Computed values

Within PBEsol, V2CSn MAX phase (space group P6_3/mmc, no. 194) is found to have a density of states within about 0.2 eV of the Fermi energy of 0.740 states/eV per atom, an arithmetic mean of the Voigt and Reuss shear moduli of 82.39 GPa, a VRH Young's modulus of 208.4 GPa, a single-crystal elastic constant C11 of 232.4 GPa, a single-crystal elastic constant C12 of 59.38 GPa and a single-crystal elastic constant C13 of 127.0 GPa.
Within HSE06, Ca2SnGeP4 (space group I-4) is found to have a lowest zone-center optical phonon frequency (negative if imaginary) of 67.19 cm⁻¹.